DFT results

We ran DFT-PBEsol on Al0.75Sc0.25N (wurtzite), O content 6.25% of anion sites, compensating cation vacancies 2.08% of cation sites ((0001)-oriented film at +2% epitaxial strain, biaxial, one Al35Sc12N45O3 special quasirandom structure, uniform switching through the hexagonal layered (h-BN-type) phase) and found that its spontaneous polarization (half the charge switched along c) is 98.8 μC/cm².
When the recoil ejection of F from the surface of F-modified Al(110) (4.4 F nm⁻² added to the bare surface) (F recoil perpendicular to and away from the surface, outermost site, 1 F–Al surface bond, cell area 0.90 nm², 0 K) is calculated with DFT-r2SCAN (remark: this method missed its lab check on differences between elements' cohesive energies), the frozen-atom removal energy (to take neutral F far away with every atom frozen) is 7.05 eV.
When the etch step (*Si)(*SiH)2SiBr + HBr(g) → (*Si)(*SiH)SiBr2 + *SiH2 (HBr breaking the Si-Si chain bond) on Si(110):H (1 H per top Si) (1.25 nm² surface cell) is calculated with r2SCAN+rVV10, the zero-point correction to the adsorption energy before reaction is 0.03 eV and the zero-point correction to the reaction energy (from the separated reactants to the product) is 0.07 eV.
We ran DFT-r2SCAN on an O atom (bonded to 2 Ga and 2 Zn; 3.15 Å from the defect) at an O vacancy (charge 0; the missing O was bonded to 2 Ga and 1 Zn; nearest metals Zn at 1.5 Å, Ga at 1.9 Å, Ga at 2.4 Å, Zn at 3.2 Å and Zn at 3.4 Å) in non-crystalline Ga-Zn oxide of metal composition Ga:Zn = 1:2 (remark: not checked against measurements; a learned potential made the glass; with the core hole its sign may differ) and found that its initial-state O 1s binding-energy shift (relative to its element's mean in the defect-free film) is -0.35 eV and its initial-state O 1s binding-energy shift (relative to the same atom without the defect) is -0.19 eV.
We ran PBEsol ΔSCF on r2SCAN+rVV10 geometries on a Cl atom (bonded to Al) of intact adsorbed AlMe2Cl on low-quartz SiO2(0001), bare, siloxane-terminated (adsorbed at an areal density of 0.70/nm²) (remark: its lab check passed, but had no case like this) and found that its core-level Cl 2p3/2 binding energy (from the vacuum level of the adsorbate-free surface, calibrated to one measured line) is 204.01 eV.
When the reaction Si-Si + H2 → Si-H + H-Si of one molecule with one Si-Si bond in amorphous SiOₓ with x = 1.5 (modelled as Si44O66) (at one 2.41 Å bond picked as typical, with the attacked Si bonded to 4 Si, and the leaving Si to 2 O and 2 Si at angles of 102°, 110° and 118° to the bond) is calculated with r2SCAN on r2SCAN+rVV10 geometries (remark: barely checked against measurements; the glass is a bond-switching model; other bonds change too; probably about 0.2 eV too low, to judge by coupled cluster on molecules), the transition-state energy (relative to the free gas and the empty glass) is 2.26 eV and the activation barrier (from the molecule's lowest state beside the bond) is 2.31 eV.
When an O atom (bonded to 3 In and 1 Ga at 1.99 to 2.28 Å) in amorphous indium gallium zinc oxide with an atomic ratio of In:Ga:Zn = 3:2:1 (pristine, quenched model 8) is calculated with DFT-r2SCAN (remark: such values missed their lab check; a learned potential made the glass; the sign means little, as η is near 1), the quadrupole coupling C_Q of ¹⁷O is 3.13 MHz and the field-gradient asymmetry η is 1.
We ran r2SCAN+rVV10 on W on Hf's site near the interface of amorphous HfO2 on monolayer WSe2 (3.4 Å into the amorphous HfO2 from interface 1, at a site bonded to 6 O) (remark: one site in one model; the same calculation in HSE06 missed its lab check) and found that its transition level above valence band of monolayer WSe2 (+2/+1) is 0.42 eV and its transition level above valence band of monolayer WSe2 (+1/0) is 1.08 eV.
When the removal of one surface atom as RhBr4(g) on bare Rh(100) following bromine adsorption, 10.5 × 10¹⁴ cm⁻² Br added (1.15 nm² surface cell) is calculated with rev-vdW-DF2//r2SCAN+rVV10 (remark: not checked against measurements; a rebuilt layer, which a real surface needn't reach; an upper bound; its electronic state is in doubt; r2SCAN+rVV10's magnetism here may be an artefact), the removal energy (at the easiest site found, with any ligands taken from the surface) is 1.70 eV.
We ran HSE06-D3(BJ)//r2SCAN+rVV10 on a neutral As atom on Si's site in clean Si(001)-2×1, strained by −1.5% in its plane (2.29 nm² supercell) (remark: a carrier lies partly on the slab's underside; its electronic state is in doubt; its k-points omit Γ, so the gap may be too wide) and found that its computed gap of the thin slab with its surface states (with As in the fourth atomic layer (between the dimer rows)) is 0.18 eV, its highest occupied level of the slab (with As in the fourth atomic layer (between the dimer rows), relative to vacuum) is -4.69 eV, its lowest unoccupied level of the slab (with As in the fourth atomic layer (between the dimer rows), relative to vacuum) is -4.51 eV, its computed gap of the thin slab with its surface states (with As in the fourth atomic layer (under a dimer row)) is 0.27 eV, its highest occupied level of the slab (with As in the fourth atomic layer (under a dimer row), relative to vacuum) is -4.75 eV and its lowest unoccupied level of the slab (with As in the fourth atomic layer (under a dimer row), relative to vacuum) is -4.48 eV.
We ran PBE0-D3(BJ)//ωB97X-D3(BJ) on gaseous Ge(NH2)(dmamp) (name: amido(1-dimethylamino-2-methyl-2-propoxo)germanium) (remark: not checked against measurements; the ion is at best metastable) and found that its anion vertical detachment energy (the anion is rearranged) is 0.65 eV.
When an O atom (bonded to 2 In and 1 Zn; to 2 In and 2 Zn without the defect; 2.38 Å from the defect) at an O vacancy (charge 0; the missing O was bonded to 3 In and 1 Zn; nearest metals In at 1.6 Å, Zn at 1.8 Å, In at 2.0 Å, In at 2.9 Å and In at 3.7 Å) in non-crystalline In-Zn oxide of metal composition In:Zn = 2:1 is calculated with DFT-r2SCAN (remark: not checked against measurements; a learned potential made the glass; includes a lasting rearrangement of the glass; with the core hole its sign may differ), the initial-state O 1s binding-energy shift (relative to its element's mean in the defect-free film) is -0.02 eV and the initial-state O 1s binding-energy shift (relative to the same atom without the defect) is -0.03 eV.
We ran r2SCAN+rVV10 on La/Ta co-substituted Pca2₁ HfO2 (La on 6.25% of cation sites, Ta on 6.25% of cation sites) ((001)-oriented film at +2% epitaxial strain, biaxial, one Hf28La2Ta2O64 special quasirandom structure, uniform switching in which polar layers become spacers and vice versa) and found that its mean travel of the anions relative to the cations is 0.507 Å and its effective charge of an anion over its travel is -1.87 e.
We ran DFT-r2SCAN on Ga on C's site in 4H-SiC (P63mc) (4H polytype, hexagonal (h) C site, neutral, 1 unpaired electron) (remark: rough, as its electronic state depends on the k-points) and found that its on-site force constant of Ga (softest direction) is 17.2 eV/Å², its on-site force constant of Ga (intermediate direction) is 22.9 eV/Å² and its on-site force constant of Ga (stiffest direction) is 24.8 eV/Å².
We ran harmonic transition-state theory on optB88-vdW//rev-vdW-DF2 on the reaction Al(CH3CH(CH2)CH3)(acac)* → Al(CH3CH(CH2)CH3)* + acac* on Al-terminated NiAl(100) (acac: acetylacetonate) (remark: the same calculation in rev-vdW-DF2 missed its lab check on barriers) and found that its log10 of the forward rate constant in s⁻¹ (200 °C) is 2.8, its log10 of the forward rate constant in s⁻¹ (300 °C) is 4.7, its log10 of the forward rate constant in s⁻¹ (400 °C) is 6.0 and its log10 of the backward rate constant in s⁻¹ (300 °C, per site at unit coverages) is 4.9.
We ran optB88-vdW on rev-vdW-DF2 geometries on an ordered monolayer of the thiol C2H6S (R-SH → RS* + H*, R = ethyl, H* on a surface anion) on adsorbate-free rutile-type TiO2(110) (surface density 2.61 molecules per nm², 1 in each cell) (remark: not checked against measurements; sensitive to the slab's thickness; protons moved, so the layer isn't quite the equation's product) and found that its reaction energy per molecule (from the uncoated surface and the gas, negative if favourable) is -1.19 eV.
We ran r2SCAN with half a core hole on an O atom (of a hydroxyl; neighbours Zn at 2.06 Å (which has 5 O), Zn at 2.14 Å (6 O), In at 2.18 Å (6 O); H at 0.972 Å; 0.97 Å from the defect) at interstitial H (charge +1; as a hydroxyl; nearest metals Zn at 2.5 Å, Zn at 2.5 Å, Zn at 2.5 Å, In at 2.7 Å and In at 2.8 Å) in non-crystalline In-Zn oxide of metal composition In:Zn = 1:1 (remark: such values missed their lab check; a learned potential made the glass; includes a lasting rearrangement of the glass) and found that its shift of the onset of the O K-edge absorption (relative to the same atom without the defect) is 1.85 eV and its shift of the centroid of the O K-edge absorption (relative to the same atom without the defect) is 1.26 eV.
We ran B2GP-PLYP-D3(BJ)//ωB97X-D3(BJ) on the gas-phase ion-pair formation e⁻ + CrO2H(NMe2) → CrO2(NMe2)⁺ + H⁻ + e⁻ (remark: not checked against measurements; the double hybrid and the other functionals disagree) and found that its thermochemical threshold energy at 0 K is 13.81 eV.
We ran transition-state theory on RPBE with r2SCAN+rVV10's prefactor on a single Nb adatom at a square-microfacet (A-type) step on the Ir(111) surface (remark: the same calculation in r2SCAN+rVV10 missed its lab check on barriers; the prefactor is assumed, and may be tenfold off) and found that its rate per path of descending the step by exchange (25 °C) is 180 s⁻¹, its rate per path of descending the step by exchange (100 °C) is 21000 s⁻¹, its rate per path of descending the step by exchange (250 °C) is 4.6e+06 s⁻¹ and its rate per path of descending the step by exchange (400 °C) is 9.2e+07 s⁻¹.
When Pt on Al's site in zinc-blende AlP (F-43m) is calculated with r2SCAN with HSE06 band edges (remark: such peaks were too low in GaN), the emission peak if radiative (hole capture at charge -1) is 1.15 eV.
We ran DFT-r2SCAN on a Ga atom (bonded to 5 O; 3.32 Å from the defect) at an O vacancy (charge 0; the missing O was bonded to 2 In and 1 Ga; nearest metals Ga at 1.5 Å, In at 1.9 Å, In at 2.4 Å, In at 3.2 Å and Ga at 3.3 Å) in non-crystalline In-Ga oxide of metal composition In:Ga = 2:1 (remark: such values missed their lab check; a learned potential made the glass) and found that its quadrupole coupling C_Q of ⁷¹Ga is 6.5 MHz and its field-gradient asymmetry η is 0.57.
We ran DFT-r2SCAN on Cu on a Si site at the Si-terminated CoSi2(111)/N-terminated wurtzite AlN(000-1) coincidence interface (substitutional solute on the Si sublattice at 0.8 Å from the interfacial plane, 1.10 nm² per solute, 9:13 supercell matching, rotation 13.9°, in-plane strain in AlN of 0.7% and 0.7%) (remark: not checked against measurements; an idealized interface, with no sites tried inside the AlN) and found that its segregation energy from a substitutional site in bulk CoSi2 (negative if bound) is -1.30 eV.
We ran PBEsol on HSE06 geometries on a C–Sc defect pair (C_O–Sc_Hf) in monoclinic HfO2 (P21/c) (charge 0, spin 1/2, on the O site with 3 Hf at a mean 2.08 Å, about C1 symmetry, nucleus: Sc with 6 O at 2.11 to 2.22 Å and 1 C at 2.29 Å, part of the defect, 2.29 Å from the atom with the most spin) (remark: not checked against measurements) and found that its quadrupole coupling eQVzz/h of ⁴⁵Sc is -8.50 MHz.
When a Zn atom (bonded to 5 O; 2.86 Å from the defect) at interstitial H (charge +1; as a hydroxyl; nearest metals Ga at 2.5 Å, Zn at 2.6 Å, Zn at 2.9 Å, Zn at 2.9 Å and Zn at 3.0 Å) in non-crystalline Ga-Zn oxide of metal composition Ga:Zn = 1:5 is calculated with HSE06 on r2SCAN geometries (remark: such values missed their lab check; a learned potential made the glass; the sign means little, as η is near 1), the quadrupole coupling C_Q of ⁶⁷Zn is -16.6 MHz.